DFT results

Q: What does r2SCAN give for Cu₃InS₄Ti in P2₁/m?
A: The electron effective mass for density of states calculations is 3.0 m_0, the conduction-band effective DOS at 300 K is 1.3e+20 cm^-3, the CB1–CB2 separation is 0.01 eV, the effective mass (holes) is 1.3 m_0, the density of states effective mass of holes is 2.5 m_0 and the VB effective density of states at 300 K is 9.8e+19 cm^-3.

Task: estimate the r2SCAN+rVV10 result for Ba₄ClGe₃NaS₁₀ in P6₃.
Answer: electron effective mass for density of states calculations 0.51 m_0, conduction-band effective DOS at 300 K 9.1e+18 cm^-3, CB1–CB2 separation 0.32 eV, effective mass (holes) 4.9 m_0, density of states effective mass of holes 4.9 m_0 and VB effective density of states at 300 K 2.7e+20 cm^-3

Task: estimate the r2SCAN+U result for LuO₆Sr₂W in C2/m.
Answer: electron effective mass for density of states calculations 2.2 m_0, conduction-band effective DOS at 300 K 8.2e+19 cm^-3, energy offset of the next same-spin conduction band 0.11 eV, effective mass (holes) 5.2 m_0, density of states effective mass of holes 7.5 m_0 and VB effective density of states at 300 K 5.2e+20 cm^-3

Task: estimate the r2SCAN result for HfZr2Ni4Bi4 in I-42m.
Answer: electron effective mass for density of states calculations 0.39 m_0, conduction-band effective DOS at 300 K 6.2e+18 cm^-3, CB1–CB2 separation 0.09 eV, effective mass (holes) 0.72 m_0, density of states effective mass of holes 2.1 m_0 and VB effective density of states at 300 K 7.4e+19 cm^-3

Q: What does r2SCAN+rVV10 give for Na2CeNp2S6 in C2/m?
A: The electron effective mass for density of states calculations is 1.8 m_0, the conduction-band effective DOS at 300 K is 6.2e+19 cm^-3, the energy offset of the next same-spin conduction band is 0.05 eV, the absolute energy difference between the majority- and minority-spin conduction band edges is 0.78 eV, the effective mass (holes) is 6.7 m_0 and the density of states effective mass of holes is 8.7 m_0.

Q: What does r2SCAN+U give for Cl₆CsKU in P3̄1c?
A: The electron effective mass for density of states calculations is 20 m_0, the conduction-band effective DOS at 300 K is 2.3e+21 cm^-3, the energy offset of the next same-spin conduction band is 0.00 eV, the absolute energy difference between the majority- and minority-spin conduction band edges is 0.90 eV, the density of states effective mass of holes is 17 m_0 and the VB effective density of states at 300 K is 1.7e+21 cm^-3.

Task: estimate the r2SCAN+rVV10 result for AgPo₂Sc in P3̄m1.
Answer: electron effective mass for density of states calculations 3.1 m_0, conduction-band effective DOS at 300 K 1.4e+20 cm^-3, CB1–CB2 separation 0.79 eV, effective mass (holes) 0.20 m_0, density of states effective mass of holes 0.47 m_0 and VB effective density of states at 300 K 8e+18 cm^-3

Task: estimate the r2SCAN result for Nd₂(HPO₃)₃·H₂O in P2₁/c.
Answer: electron effective mass for density of states calculations 8.5 m_0, conduction-band effective DOS at 300 K 6.3e+20 cm^-3, CB1–CB2 separation 0.00 eV, effective mass (holes) 25 m_0, density of states effective mass of holes 16 m_0 and VB effective density of states at 300 K 1.6e+21 cm^-3

Task: estimate the r2SCAN result for GaNi₂SbZr₂ in I4̄2d.
Answer: electron effective mass for density of states calculations 1.4 m_0, conduction-band effective DOS at 300 K 4.3e+19 cm^-3, CB1–CB2 separation 0.00 eV, effective mass (holes) 1.4 m_0, density of states effective mass of holes 5.5 m_0 and VB effective density of states at 300 K 3.2e+20 cm^-3

Q: What does r2SCAN+U give for hexagonal Cs₂F₆FeNa in R3̄m?
A: The electron effective mass for density of states calculations is 25 m_0, the conduction-band effective DOS at 300 K is 3.1e+21 cm^-3, the energy offset of the next same-spin conduction band is 0.02 eV, the absolute energy difference between the majority- and minority-spin conduction band edges is 0.10 eV, the density of states effective mass of holes is 25 m_0 and the VB effective density of states at 300 K is 3.1e+21 cm^-3.

Task: estimate the r2SCAN result for GeK₄O₄ in P2₁/c.
Answer: electron effective mass for density of states calculations 0.45 m_0, conduction-band effective DOS at 300 K 7.6e+18 cm^-3, CB1–CB2 separation 1.61 eV, effective mass (holes) 22 m_0, density of states effective mass of holes 18 m_0 and VB effective density of states at 300 K 1.9e+21 cm^-3

Q: What does r2SCAN+rVV10 give for PrRb₃Te₆Tm₂ in C2/m?
A: The electron effective mass for density of states calculations is 1.4 m_0, the conduction-band effective DOS at 300 K is 4e+19 cm^-3, the CB1–CB2 separation is 0.18 eV, the effective mass (holes) is 0.54 m_0, the density of states effective mass of holes is 1.0 m_0 and the VB effective density of states at 300 K is 2.5e+19 cm^-3.

Task: estimate the r2SCAN result for FrIrTeO6 in Imma.
Answer: electron effective mass for density of states calculations 1.3 m_0, conduction-band effective DOS at 300 K 3.6e+19 cm^-3, energy offset of the next same-spin conduction band 0.04 eV, effective mass (holes) 2.3 m_0, density of states effective mass of holes 3.8 m_0 and VB effective density of states at 300 K 1.8e+20 cm^-3

Q: What does r2SCAN give for Na3AmF8 in I4/mmm?
A: The electron effective mass for density of states calculations is 6.3 m_0, the conduction-band effective DOS at 300 K is 4e+20 cm^-3, the energy offset of the next same-spin conduction band is 0.00 eV, the absolute energy difference between the majority- and minority-spin conduction band edges is 1.43 eV, the effective mass (holes) is 5.0 m_0 and the density of states effective mass of holes is 6.7 m_0.

Task: estimate the r2SCAN+rVV10 result for CsS₃TlV in P1̄.
Answer: electron effective mass for density of states calculations 3.8 m_0, conduction-band effective DOS at 300 K 1.8e+20 cm^-3, CB1–CB2 separation 0.40 eV, effective mass (holes) 3.9 m_0, density of states effective mass of holes 5.2 m_0 and VB effective density of states at 300 K 3e+20 cm^-3

Q: What does r2SCAN give for CuH₃O₇STb in Pnma?
A: The electron effective mass for density of states calculations is 12 m_0, the conduction-band effective DOS at 300 K is 1.1e+21 cm^-3, the energy offset of the next same-spin conduction band is 0.00 eV, the absolute energy difference between the majority- and minority-spin conduction band edges is 2.64 eV, the effective mass (holes) is 3.4 m_0 and the density of states effective mass of holes is 3.5 m_0.

Task: estimate the r2SCAN result for Ba₂NbO₆Sm in Fm3̄m.
Answer: electron effective mass for density of states calculations 5.4 m_0, conduction-band effective DOS at 300 K 3.1e+20 cm^-3, CB1–CB2 separation 0.00 eV, effective mass (holes) 2.4 m_0, density of states effective mass of holes 7.6 m_0 and VB effective density of states at 300 K 5.2e+20 cm^-3

Task: estimate the r2SCAN result for Ba₃In₂O₉W in P3̄m1.
Answer: electron effective mass for density of states calculations 9.3 m_0, conduction-band effective DOS at 300 K 7.1e+20 cm^-3, CB1–CB2 separation 0.09 eV, effective mass (holes) 3.0 m_0, density of states effective mass of holes 6.8 m_0 and VB effective density of states at 300 K 4.5e+20 cm^-3

Q: What does r2SCAN+rVV10 give for AgCs₂NbS₄ in Fddd?
A: The electron effective mass for density of states calculations is 5.2 m_0, the conduction-band effective DOS at 300 K is 3e+20 cm^-3, the CB1–CB2 separation is 0.00 eV, the effective mass (holes) is 2.1 m_0, the density of states effective mass of holes is 5.4 m_0 and the VB effective density of states at 300 K is 3.1e+20 cm^-3.

Q: What does r2SCAN give for Eu₂Re₆S₁₁ in R3̄c?
A: The electron effective mass for density of states calculations is 5.7 m_0, the conduction-band effective DOS at 300 K is 3.4e+20 cm^-3, the energy offset of the next same-spin conduction band is 0.00 eV, the absolute energy difference between the majority- and minority-spin conduction band edges is 0.06 eV, the density of states effective mass of holes is 22 m_0 and the VB effective density of states at 300 K is 2.6e+21 cm^-3.

Task: estimate the r2SCAN result for Ca₅In₂P₆ in Pbam.
Answer: electron effective mass for density of states calculations 0.76 m_0, conduction-band effective DOS at 300 K 1.7e+19 cm^-3, CB1–CB2 separation 0.00 eV, effective mass (holes) 0.63 m_0, density of states effective mass of holes 2.5 m_0 and VB effective density of states at 300 K 1e+20 cm^-3

Q: What does r2SCAN give for La2GeO4(CO3) in P-1?
A: The electron effective mass for density of states calculations is 10 m_0, the conduction-band effective DOS at 300 K is 8.2e+20 cm^-3, the CB1–CB2 separation is 0.06 eV, the effective mass (holes) is 3.8 m_0, the density of states effective mass of holes is 4.1 m_0 and the VB effective density of states at 300 K is 2.1e+20 cm^-3.

Task: estimate the r2SCAN+rVV10 result for Cs₅F₂O₄Sb in Amm2.
Answer: electron effective mass for density of states calculations 0.51 m_0, conduction-band effective DOS at 300 K 9.2e+18 cm^-3, CB1–CB2 separation 1.44 eV, effective mass (holes) 3.4 m_0, density of states effective mass of holes 8.0 m_0 and VB effective density of states at 300 K 5.7e+20 cm^-3

Q: What does r2SCAN+rVV10 give for CaCuLaSe₃ in Pnma?
A: The electron effective mass for density of states calculations is 1.5 m_0, the conduction-band effective DOS at 300 K is 4.8e+19 cm^-3, the CB1–CB2 separation is 0.06 eV, the effective mass (holes) is 0.71 m_0, the density of states effective mass of holes is 0.75 m_0 and the VB effective density of states at 300 K is 1.6e+19 cm^-3.